Computed values

Ir(CO)₂ + Cl⁺ dissociation channel of isolated IrCl(CO)₂⁺ by ωB97M-V//ωB97X-D3(BJ) (remark: not checked against measurements) => dissociation energy at 0 K 7.50 eV
gas-phase dissociation GeCl(NMe2)⁺ → Ge(NMe2)⁺ + Cl by ωB97M-V//ωB97X-D3(BJ) (remark: not checked against measurements) => dissociation energy at 0 K 2.28 eV
gas-phase reaction AsOCl₂⁻ → AsOCl⁻ + Cl by ωB97M-V//ωB97X-D3(BJ) (remark: not checked against measurements) => dissociation energy at 0 K 3.79 eV
gas-phase dissociation Ni(CO)(CNMe)⁺ → Ni(CO)⁺ + CNMe, CNMe: methyl isocyanide by ωB97M-V//ωB97X-D3(BJ) (remark: not checked against measurements; unsure, as CCSD(T) disagrees; the double hybrid and the other functionals disagree) => dissociation energy at 0 K 2.89 eV
the gas-phase dissociation ZrHCl3⁺ (rearranged) → ZrCl3 + H⁺ by ωB97M-V//ωB97X-D3(BJ) (remark: not checked against measurements) => dissociation energy at 0 K 6.52 eV
gas-phase dissociation TaCl5(NCMe)⁺ → TaCl5 + MeCN⁺, NCMe: acetonitrile by ωB97M-V//ωB97X-D3(BJ) (remark: not checked against measurements) => dissociation energy at 0 K 3.33 eV
the gas-phase dissociation iPr-fmd⁺ (rearranged) → (CH3)2CHNCHN⁺ (rearranged) + iPr, parent molecule: the neutral radical of the N,N'-diisopropylformamidinato ligand by ωB97M-V//ωB97X-D3(BJ) (remark: not checked against measurements) => dissociation energy at 0 K 3.93 eV
gas-phase dissociation SiMe(OH)2⁺ → Si(OH)2⁺ + CH3 by ωB97M-V//ωB97X-D3(BJ) (remark: not checked against measurements) => dissociation energy at 0 K 4.52 eV
the gas-phase dissociation RuH(PF3)4⁻ → Ru(PF3)4 + H⁻ by ωB97M-V//ωB97X-D3(BJ) (remark: not checked against measurements) => dissociation energy at 0 K 5.46 eV
OH elimination from gaseous BO(OH)⁺ yielding BO⁺ by ωB97M-V//ωB97X-D3(BJ) (remark: not checked against measurements) => dissociation energy at 0 K 7.34 eV
gas-phase dissociation Ta(NtBu)(OH)⁺ → Ta(NtBu) + OH⁺ by ωB97M-V//ωB97X-D3(BJ) (remark: not checked against measurements) => dissociation energy at 0 K 11.39 eV
gas-phase dissociation TiCpH⁻ → TiCp + H⁻ by ωB97M-V//ωB97X-D3(BJ) (remark: not checked against measurements; a ground state's spin is unsure; more diffuse functions might bind the anion more) => dissociation energy at 0 K 2.67 eV
gas-phase dissociation SiH2(nBu)⁻ → SiH(nBu)⁻ + H by ωB97M-V//ωB97X-D3(BJ) (remark: not checked against measurements) => dissociation energy at 0 K 3.39 eV
Cl⁺ loss from the rearranged gas-phase HfH₂Cl₂⁺ ion to give HfH₂Cl by ωB97M-V//ωB97X-D3(BJ) (remark: not checked against measurements) => dissociation energy at 0 K 9.31 eV
reaction SiCl(NH₂)₃⁺(g) → SiCl(NH₂)₂(g) + NH₂⁺(g) by ωB97M-V//ωB97X-D3(BJ) (remark: not checked against measurements) => dissociation energy at 0 K 6.95 eV
gas-phase dissociation SnCl3(OMe)⁺ → SnCl3⁺ + OCH3 by ωB97M-V//ωB97X-D3(BJ) (remark: not checked against measurements) => dissociation energy at 0 K 1.74 eV
Ir(NH₂)₂⁻ + NH₂ dissociation channel of gas-phase Ir(NH₂)₃⁻ by ωB97M-V//ωB97X-D3(BJ) (remark: not checked against measurements) => dissociation energy at 0 K 2.24 eV
gas-phase reaction BrNO⁻ (weakly bound complex) → NBr + O⁻ by ωB97M-V//ωB97X-D3(BJ) (remark: not checked against measurements) => dissociation energy at 0 K 6.37 eV
H⁺ loss from the rearranged gas-phase TiH₃(SH)⁺ ion to give TiH₂(SH) by ωB97M-V//ωB97X-D3(BJ) (remark: not checked against measurements) => dissociation energy at 0 K 8.18 eV
CoO + Cl⁺ dissociation channel of isolated CoOCl⁺ by ωB97M-V//ωB97X-D3(BJ) (remark: not checked against measurements; the double hybrid and the other functionals disagree; a ground state's spin is unsure) => dissociation energy at 0 K 5.79 eV
gas-phase dissociation SnMe2(NH2)2⁻ → SnMe(NH2)2 + CH3⁻ by ωB97M-V//ωB97X-D3(BJ) (remark: not checked against measurements; the ion is at best metastable) => dissociation energy at 0 K 2.41 eV
gas-phase dissociation GaH(NEtMe)⁻ → GaH⁻ + NEtMe by ωB97M-V//ωB97X-D3(BJ) (remark: not checked against measurements) => dissociation energy at 0 K 2.82 eV
gas-phase dissociation SnH3Et⁻ → SnH3 + C2H5⁻ by ωB97M-V//ωB97X-D3(BJ) (remark: not checked against measurements; the ion is at best metastable) => dissociation energy at 0 K 2.37 eV
CF₃ elimination from gaseous C₂F₅Br⁺ yielding CF₂Br⁺, parent molecule: bromopentafluoroethane by ωB97M-V//ωB97X-D3(BJ) (remark: not checked against measurements) => dissociation energy at 0 K 1.02 eV
gas-phase reaction CH₂FCl⁻ (weakly bound complex) → CH₂F + Cl⁻ by ωB97M-V//ωB97X-D3(BJ) (remark: not checked against measurements) => dissociation energy at 0 K 0.34 eV
gas-phase fragmentation pathway [NCl]⁻ → [Cl]⁻ + N by ωB97M-V//ωB97X-D3(BJ) (remark: not checked against measurements; the ion is at best metastable) => dissociation energy at 0 K -0.07 eV
H⁺ loss from the rearranged gas-phase TiH₂F⁺ ion to give TiHF by ωB97M-V//ωB97X-D3(BJ) (remark: not checked against measurements) => dissociation energy at 0 K 8.63 eV
gas-phase dissociation SnH3Ph⁻ → SnH2Ph⁻ + H by ωB97M-V//ωB97X-D3(BJ) (remark: not checked against measurements; the ion is at best metastable) => dissociation energy at 0 K 0.88 eV
gas-phase reaction TiF₂(NH₂)⁻ → TiF(NH₂)⁻ + F by ωB97M-V//ωB97X-D3(BJ) (remark: not checked against measurements; a ground state's spin is unsure; spin-contaminated) => dissociation energy at 0 K 6.29 eV
MgH⁻ + OH dissociation channel of gas-phase MgH(OH)⁻ by ωB97M-V//ωB97X-D3(BJ) (remark: not checked against measurements) => dissociation energy at 0 K 3.98 eV
gas-phase reaction CFBrI₂⁻ → CFI₂⁻ + Br by ωB97M-V//ωB97X-D3(BJ) (remark: not checked against measurements) => dissociation energy at 0 K 1.72 eV
gas-phase dissociation MgCl(OEt)⁻ → Mg(OEt)⁻ + Cl by ωB97M-V//ωB97X-D3(BJ) (remark: not checked against measurements) => dissociation energy at 0 K 4.20 eV